Br1 H1 K2 S1 (010) (P21/m, no. 11), film thickness 7.2 Å
functional: HSE
surface energy γ: 0.21 J m⁻²

Cd4 Hg1 S4 Te1 (010) (Imm2, no. 44), film thickness 8.5 Å
functional: PET-OMat-S (machine-learned potential)
surface energy γ: 0.25 J m⁻²

NiBiO4 (I41md), (110) surface, 9.5 Å film
functional: GGA-PBEsol
surface energy γ: 0.68 J m⁻²

CuCdAlTe3 (Cm), (010) surface, 6.5 Å film
functional: GGA-PBEsol
surface energy γ: 0.36 J m⁻²

ordered In0.25Al0.75Sb (11-20) (R3m, no. 160), film thickness 4.4 Å
functional: GGA-PBEsol
surface energy γ: 0.48 J m⁻²

Pd4 Pt1 (110) (I4/m, no. 87), film thickness 13.0 Å
functional: MS-PBEl
remark: doubtful: it includes the strain energy of another functional's geometry
surface energy γ: 1.76 J m⁻²

Mo1 Pd1 Pt1 (110) (Imm2, no. 44), film thickness 11.2 Å
functional: r2SCAN+SOC
remark: doubtful: it includes the strain energy of another functional's geometry
surface energy γ: 2.11 J m⁻²

Ca1 Ge2 Ni1 Ru1 (100) (I-4m2, no. 119), film thickness 6.0 Å
functional: HSE
remark: doubtful: it includes the strain energy of another functional's geometry
surface energy γ: 1.55 J m⁻²

Co1 Ru1 Sc1 Zr1 (110) (F-43m, no. 216), film thickness 4.5 Å
functional: r2SCAN+rVV10
surface energy γ: 2.17 J m⁻²

Ni1 Pd1 Y4 (001) (C2/c, no. 15), film thickness 10.2 Å
functional: HSE
remark: doubtful: it includes the strain energy of another functional's geometry
surface energy γ: 0.99 J m⁻²

Ru5Ni (R32), (10-10) surface, 8.0 Å film
functional: HSE
remark: doubtful: it includes the strain energy of another functional's geometry
surface energy γ: 3.41 J m⁻²

Hf4SbAsP2 (P-6m2), (11-20) surface, 9.3 Å film
functional: PET-OMAD-S (machine-learned potential)
surface energy γ: 1.73 J m⁻²

ZrTaAlC (P63mc), (10-10) surface, 10.9 Å film
functional: HSE
remark: doubtful: it includes the strain energy of another functional's geometry
surface energy γ: 2.86 J m⁻²

Ni5 Ta1 (100) (C2/m, no. 12), film thickness 15.2 Å
functional: OFR2
remark: doubtful: it includes the strain energy of another functional's geometry
surface energy γ: 2.59 J m⁻²

Ag2 In1 Sr2 (100) (C2/c, no. 15), film thickness 10.3 Å
functional: rev-vdW-DF2
remark: doubtful: it includes the strain energy of another functional's geometry
surface energy γ: 0.65 J m⁻²

Te1 Zn1 (100) (P42/mnm, no. 136), film thickness 11.1 Å
functional: DFT-LDA
remark: doubtful: it includes the strain energy of another functional's geometry
surface energy γ: 0.27 J m⁻²
experiment: Te1 Zn1 (F-43m): surface energy = 0.56 J/m² ((110) face, fracture energy, fracture experiments)